## CdZn3O4 (Cm)
WC results
remark: doubtful: the gap is so narrow that the bands may be inverted
hole mass (harmonic mean over directions): 0.194 m_e

## (110) Co1 N1 surface (F-43m), 6.0 Å film
PW91 results
density of states within about 0.2 eV of the Fermi level: 0.783 states/eV per atom

## HgMg3S2Se2 (P3m1), (11-20) surface, 4.1 Å film
GGA-PBEsol results
ionization potential: 6.1 eV

## (010) In1 Se1 surface (Pnnm), 16.7 Å film
DFT-LDA results
surface energy: 0.6 J/m²